KLaZnS3 (Pnma); DFT (r2SCAN); principal EFG component Vzz at the K site 0.52 ×10²¹ V/m²; η of the EFG at K 0.16; magnitude of e²qQ/h at the K site 0.757 MHz; highest nuclear quadrupole resonance frequency of potassium 0.380 MHz; principal EFG component Vzz at the La site 6.91 ×10²¹ V/m²; η of the EFG at La 0.79
Sr2Pd3 (Cmce); DFT (r2SCAN); dNN(Pd–Pd) 2.69 Å; Sr–Pd nearest-neighbor distance 3.13 Å
Co8Rh2Pt (C2/m); DFT (r2SCAN); dNN(Co–Co) 2.47 Å; Co–Rh nearest-neighbor distance 2.53 Å; Co–Pt nearest-neighbor distance 2.57 Å
IrZn3 (I4/mmm); DFT (r2SCAN); average Ir Bader charge -1.04 e; average Zn Bader charge 0.35 e
NbSb3O8 (Pc); r2SCAN shifted to the HSE06 gap; E_onset (direct absorption, α = 1/μm) 3.59 eV; computed excess of the optical onset over the energy gap 0.45 eV; E_onset (direct absorption, α = 10/μm) 3.89 eV; absorption coefficient at 589 nm from direct transitions 0.00 per μm; theoretical maximum power conversion efficiency of a 0.5 μm thick solar cell from direct absorption 0.9 %
Y3Ir8B6 (Fmmm); DFT (r2SCAN); imaginary part of the interband dielectric function at 0.5 eV 13; imaginary part of the interband dielectric function at 0.75 eV 26; imaginary part of the interband dielectric function at 1 eV 24; imaginary part of the interband dielectric function at 1.25 eV 24; imaginary part of the interband dielectric function at 1.5 eV 24; imaginary part of the interband dielectric function at 2 eV 24
La4GeAs2Se (P2/m); r2SCAN+rVV10; bare plasma frequency ωpl 1.54 eV; root-mean-square Fermi velocity 4.65 ×10⁵ m/s; figure of merit ρ0λ 100 ×10⁻¹⁶ Ω m²; lowest Drude plasma frequency 1.31 eV; ħω_p (max) 1.71 eV; figure of merit ρλ along the optimal transport axis 78.2 ×10⁻¹⁶ Ω m²
AcRhTeO6 (P312); DFT (r2SCAN); Te–O nearest-neighbor distance 1.94 Å; Rh–O nearest-neighbor distance 2.04 Å; Ac–O nearest-neighbor distance 2.52 Å
GaSiTe (R-3m); r2SCAN+rVV10 shifted to the HSE06 gap; computed excess of the optical onset over the energy gap 1.27 eV; E_onset (direct absorption, α = 10/μm) 2.82 eV; absorption coefficient at 589 nm from direct transitions 0.24 per μm; theoretical maximum power conversion efficiency of a 0.5 μm thick solar cell from direct absorption 7.8 %
Ni2Pd3O8 (C2/m); r2SCAN+U; pressure coefficient of the band gap dE_g/dP 12.8 meV/GPa; computed volumetric deformation potential of the energy gap -1.74 eV; computed volume deformation potential of the minimum direct band gap -1.54 eV; d ln M/d ln V 0.03; bulk modulus B 136 GPa
SrPtSi3 (I4mm); DFT (r2SCAN); σ_abs/V for a small spherical nanoparticle in water at λ = 400–700 nm 16 μm²/μm³; σ_abs/V for a small spherical nanoparticle in water at λ = 700–1350 nm 5.3 μm²/μm³
Na3OBr (Pm-3m); DFT (r2SCAN); bulk modulus B0 36 GPa [expt.: bulk modulus 58.6 GPa (cubic)]
Ba2Cu3Al5 (Ibam); DFT (r2SCAN); ε′(633 nm) -6.1; dielectric loss factor ε″ at 633 nm wavelength 14
MgRhIrGe (F-43m); DFT (r2SCAN); unscreened Drude ħω_p 3.97 eV; lowest plasmon energy ħω_pl 19.79 eV; αs (opaque sample) 47 %; visible light transmission (VLT) through a 10 nm film 25 %; ⟨ε2^inter⟩ (800–2500 nm) 27
VSb (Pnma); DFT (r2SCAN); pressure coefficient of the band gap dE_g/dP -5.7 meV/GPa; computed volumetric deformation potential of the energy gap 0.45 eV; computed volume deformation potential of the minimum direct band gap 0.20 eV; d ln M/d ln V 0.72; bulk modulus B 78.5 GPa
La6Sn2Si (Amm2); DFT (r2SCAN); volumetric mass density 6.30 g cm⁻³
Rb2KSbSe4 (I-42m); r2SCAN+rVV10 shifted to the HSE06 gap; computed excess of the optical onset over the energy gap 0.35 eV; E_onset (direct absorption, α = 10/μm) 3.07 eV; absorption coefficient at 589 nm from direct transitions 0.00 per μm; theoretical maximum power conversion efficiency of a 0.5 μm thick solar cell from direct absorption 6.0 %
Y2ZrP3 (I4/mmm); DFT (r2SCAN); modulus of rigidity (G) 73.5 GPa; modulus of elasticity in tension 179 GPa; negative ratio of transverse to axial strain 0.22; volumetric mass density 4.72 g cm⁻³; bulk modulus B 105 GPa; Ranganathan–Ostoja-Starzewski anisotropy index 0.54
BaCa2Sb2 (P-3m1); r2SCAN+rVV10; mn* parallel to the (001) plane 0.47 mₑ; electron effective mass along c 0.95 mₑ
Mn4SiO4(TeO3)Br2 (P21/m); r2SCAN+U+rVV10; in-plane me* 9.4 mₑ; me* (DOS) 9.3 mₑ; Nc at room temperature 7.2e+20 cm^-3; ΔE to next CB (same spin) 0.00 eV; mh* 9.5 mₑ; in-plane hole mass 7.0 mₑ
MgRh2Cu (C2/m); DFT (r2SCAN); σ_abs/V for a small spherical nanoparticle in water at λ = 400–700 nm 17 μm²/μm³; σ_abs/V for a small spherical nanoparticle in water at λ = 700–1350 nm 3.6 μm²/μm³
Ti8CN2 (C2/m); DFT (r2SCAN); bare plasma frequency ωpl 2.05 eV; root-mean-square Fermi velocity 1.78 ×10⁵ m/s; figure of merit ρ0λ 22.9 ×10⁻¹⁶ Ω m²; lowest Drude plasma frequency 1.85 eV; ħω_p (max) 2.18 eV; figure of merit ρλ along the optimal transport axis 19.7 ×10⁻¹⁶ Ω m²
Ba(BF4)2 (R-3m); r2SCAN shifted to the HSE06 gap; RI at 589 nm (polarization ⊥ c) 1.41; RI at 589 nm (along c) 1.42
β-Li3N (P63/mmc); DFT (r2SCAN); N 2p PDOS per atom integrated over occupied states 4.9; DOS-weighted average of E − E_VBM over occupied N 2p states -1.48 eV